Simulation summary

## Sr2AcYO4I2 (Amm2)
DFT-r2SCAN results
mass per unit volume: 5.491 g/cc
average nearest-neighbor distance ⟨dNN⟩: 2.573 angstrom
lattice constant a: 5.966 angstrom
lattice parameter b: 5.964 angstrom
lattice parameter c: 13.75 angstrom
mean separation ⟨d⟩ between actinium and its 4 closest neighbors: 2.409 angstrom